compound & space group & case & theory & remark & surface energy σ [J m⁻²] \\
\hline
RbKCaH₄ & I4mm, no. 107 & (100)-oriented surface, 4.4 Å film & DFT-r2SCAN & - & 0.28 \\
GeNiZr (10$\bar{1}$0) & P6$_3$mc, hexagonal & 3.5 Å thick layer & HSEsol & doubtful: it includes the strain energy of another functional's geometry & 2.44 \\
BaSe$_3$Ta (10$\bar{1}$0) & P6$_3$/mmc, hexagonal & 12.3 Å thick layer & vdW-DF-cx & doubtful: it includes the strain energy of another functional's geometry & 0.42 \\
Ru$_3$Si$_2$V (110) & P4/mmm, tetragonal & 6.2 Å thick layer & DFT-PBEsol & - & 2.23 \\
CuRu$_2$Sc$_3$ (110) & P4/mmm, tetragonal & 9.1 Å thick layer & r2SCAN+rVV10 & - & 2.11 \\
Ge$_2$Pt$_2$Zn (10$\bar{1}$0) & P$\bar{3}$m1, trigonal & 11.2 Å thick layer & DFT-r2SCAN & - & 1.13 \\
Ag2AuGaF6 & C2/m & (010) surface, 17.1 Å film & DFT-HSE06 & - & 0.21 \\
NaLuPo2 & R-3m & (11-20) surface, 8.8 Å film & PBEsol+D3 & doubtful: it includes the strain energy of another functional's geometry & 0.70 \\
PtRh (10$\bar{1}$1) & R$\bar{3}$m, rhombohedral & 9.4 Å thick layer & r2SCAN+SOC & doubtful: it includes the strain energy of another functional's geometry & 2.15 \\
Al$_3$RuSn$_2$Y$_3$ (10$\bar{1}$0) & P$\bar{6}$2m, hexagonal & 18.6 Å thick layer & DFT-PBEsol & - & 1.22 \\
In2AlAsSb2 & I-4m2 & (100) surface, 8.8 Å film & PBEsol+D3(BJ) & doubtful: it includes the strain energy of another functional's geometry & 0.77 \\
ScInZnSe3 & Cmcm & (110) surface, 7.5 Å film & vdW-DF & doubtful: it includes the strain energy of another functional's geometry & 0.46 \\
CCr$_2$Pd$_2$ (10$\bar{1}$1) & R$\bar{3}$m, rhombohedral & 4.8 Å thick layer & MACE-MPA-0 (machine-learned potential) & - & 1.78 \\
Al$_3$AuPt$_2$Zr$_3$ (10$\bar{1}$0) & P$\bar{6}$2m, hexagonal & 17.7 Å thick layer & DFT-HSE06 & doubtful: it includes the strain energy of another functional's geometry & 2.14 \\
Au$_2$GaLa$_2$ (100) & P4/mbm, tetragonal & 3.9 Å thick layer & r2SCAN+SOC & doubtful: it includes the strain energy of another functional's geometry & 1.08 \\
GaSi$_3$Ti$_2$ (010) & Amm2, orthorhombic & 5.3 Å thick layer & DFT-PBEsol & - & 2.32 \\
BaO$_2$Y$_2$ (100) & I4/mmm, tetragonal & 7.9 Å thick layer & r2SCAN+rVV10 & - & 0.87 \\
Co$_2$NiRu$_2$Si$_{10}$ (100) & C2/m, monoclinic & 9.1 Å thick layer & DFT-HSE06 & doubtful: it includes the strain energy of another functional's geometry & 2.03 \\
Ag$_2$GeMgSe$_4$ (100) & I$\bar{4}$, tetragonal & 8.9 Å thick layer & PET-OMat-S (machine-learned potential) & - & 0.39 \\
CuLaSe$_3$Sr (010) & P2$_1$/m, monoclinic & 4.1 Å thick layer & r2SCAN+SOC & doubtful: it includes the strain energy of another functional's geometry & 0.56 \\
VW3 & Fm-3m & (110) surface, 8.8 Å film & DFT (LDA) & - & 3.77 \\
AlCo$_4$W (10$\bar{1}$0) & P$\bar{3}$m1, trigonal & 4.0 Å thick layer & HISS & doubtful: it includes the strain energy of another functional's geometry & 1.86 \\
CdMgSe$_3$Zn (11$\bar{2}$0) & P3m1, trigonal & 4.2 Å thick layer & HISS & doubtful: it includes the strain energy of another functional's geometry & 0.33 \\
Y3Pd2Ga3Ge & P-62m & (10-10) surface, 19.1 Å film & PET-OMat-S (machine-learned potential) & - & 1.12 \\